First-principles data

formula  space group  system  method  result
Sr4ZnCdBi4  Cm  +3.6% biaxial strain in the (001) plane, other dimensions held  DFT (r2SCAN)  energy relative to the unstrained cell 22.88 meV/atom; mean in-plane stress, positive in tension 2.672 GPa
potassium fluoroselenite  P2₁/m, monoclinic  +1.6% uniaxial strain along [100]  MACE-MPA-0 (machine-learned potential)  energy relative to the unstrained cell 0.536 meV/atom; uniaxial stress, positive in tension 0.522 GPa
ordered Mg₀.₂Hg₀.₈S₀.₂Te₀.₈  I4̄m2, tetragonal  +1.5% biaxial strain in the (001) plane, other dimensions held  MACE-MPA-0 (machine-learned potential)  energy relative to the unstrained cell 3.840 meV/atom; mean in-plane stress, positive in tension 1.156 GPa
ordered Ge₀.₁₂₅Si₀.₈₇₅  I4̄2m, tetragonal  +3% biaxial strain in the (001) plane  revTPSS  energy relative to the unstrained cell 14.62 meV/atom; mean in-plane stress, positive in tension 4.564 GPa
CdZn₂SSe₂  Cm, monoclinic  +3% uniaxial strain along [100]  DFT-PBEsol  energy relative to the unstrained cell 5.344 meV/atom; uniaxial stress, positive in tension 2.514 GPa
VCoGe  P6₃/mmc, hexagonal  -1.6% biaxial strain in the (0001) plane  PET-OMAD-S (machine-learned potential)  energy relative to the unstrained cell 8.482 meV/atom; mean in-plane stress, positive in tension -6.997 GPa
TiSi₄C₅  I4̄, tetragonal  +3.6% biaxial strain in the (001) plane, other dimensions held  DFT-PBEsol  energy relative to the unstrained cell 38.22 meV/atom; mean in-plane stress, positive in tension 14.63 GPa
ZnGeN2  I-42d  -0.5% biaxial strain in the (001) plane  DFT (LDA)  energy relative to the unstrained cell 0.421 meV/atom; mean in-plane stress, positive in tension -1.220 GPa